Calculated properties

Within HSE, a (010)-oriented CoZr2Ge2 surface [C2/m] (slab thickness = 3.9 Å) is found to have a calculated band-gap energy of 0.0 eV. Cl substituting for S (site 1 of 2) in MgCu2SiS3Se [Cm] (1 in 15) was studied in GGA-PBEsol (remark: doubtful: it relaxed to a cell whose proportions differ from the given one's by over 8%), where its ΔE_sub equals 1.3 eV. Within GGA-PBEsol, neutral In on the Sn site (In_Sn) in SnIn5Y2 [Pbam] (32-atom supercell) is found to have a density of electronic states g(E) within roughly 0.4 eV on either side of the Fermi level of 0.410 states/eV per atom. Within N12, Pt at the Co position (Pt_Co) in ZnNi2Co [I4/mmm] (on 1 of 8 sublattice sites) is found to have a density of electronic states g(E) within roughly 0.4 eV on either side of the Fermi level of 1.117 states/eV per atom, a DOS spin polarization near EF of -50.26 % and a maximum spin magnetic moment on a single atom of 1.355 μB. Al2Ga2TeSeS2 [Pm] was studied in HSE06+D3, where its mixing energy relative to GaAlTeS and GaAlSeS in the P3m1 structure equals 1.566 meV atom⁻¹. Within r2SCAN+SOC, orthorhombic TiLaO3 is found to have a density of electronic states g(E) within roughly 0.4 eV on either side of the Fermi level of 0.477 states/eV per atom. Within HSE, Ga2SeTe2 [Cc] is found to have a minimum distance between any two atoms of 2.355 Å. Within HSE, a (10-10)-oriented Sn6CuCo surface [R-3] (slab thickness = 5.3 Å) is found to have a calculated band-gap energy of 0.0 eV. Within r²SCAN, the (100) surface of CaMgGe [Pnma] (14.8 Å film) is found to have an electron affinity of 1.8 eV. Within r²SCAN, neutral Mn on the vanadium site (Mn_V) (8-fold site) in Mn4WV3 [Pmmm] (relative to the pure elements, supercell of 32 atoms) (remark: doubtful) is found to have an E_f of 0.7 eV. a (11-20)-oriented AuLiC2 surface [P-6m2] (slab thickness = 9.4 Å) was studied in r2SCAN+rVV10+SOC (remark: doubtful: it includes the strain energy of another functional's geometry), where its specific surface energy equals 0.4 J m⁻². The (0001) surface of Cu2Sn3 [R-3c] (5.2 Å film) was studied in GGA-PBEsol, where its density of electronic states g(E) within roughly 0.2 eV on either side of the Fermi level equals 0.477 states/eV per atom.